{"compound": "silicon (100)-(2×1) surface with one NH2 group and one hydrogen atom per dimer and the groups lined up on one side of the row", "system": "band of the Si-N stretch of NH bonded to Hf and Si (one mode per cell) at the reacting site after the step N-H* + Hf(NEtMe)4 → N-Hf(NEtMe)3* + HNEtMe, 1.2 nm² per periodic cell", "method": "r2SCAN+rVV10", "remark": "not checked against measurements; the product may have lower forms", "surface-normal component of the infrared intensity per cell [km/mol]": 54}